Computed values

crystal & space group & case & functional & remark & result \\
\hline
Al3CaRu2 & #123 & - & HISS & - & electronic density of states near the Fermi level (within about 0.2 eV) 0.339 states/eV per atom \\
Pb3Se4Sr & #65 & - & PET-OMat-S (machine-learned potential) & without LO-TO splitting & top zone-centre optical mode 144 cm⁻¹ \\
TiNbMoAl5 & P4/mmm & - & SOGGA & - & formation energy -0.27 eV per atom \\
hexagonal perovskite Ba5O15Ta4 & - & +1.6% uniaxial strain along [1-100], other dimensions held & r²SCAN50 & - & theoretical direct band gap 7.930 eV; E_strain 3.027 meV/atom; axial stress under uniaxial loading (tensile positive) 4.225 GPa \\
Au2GeSSe2 & Cmc21 & - & DFT (PBEsol) & - & directional harmonic mean hole mass ⟨1/mh*⟩⁻¹ 0.774 m_0 \\
GeSc2Se4 & #160 & - & r²SCAN+rVV10 & - & mean atomic volume 24.5 Å3/atom \\
BeMg3S4 & #121 & - & DFT-LDA & doubtful: it includes the strain energy of another functional's geometry & formation energy -1.40 eV per atom \\
Mn2N & #194 & +2.4% biaxial strain in the (0001) plane & HSE06 hybrid DFT & without LO-TO splitting & top zone-centre optical mode 609 cm⁻¹ \\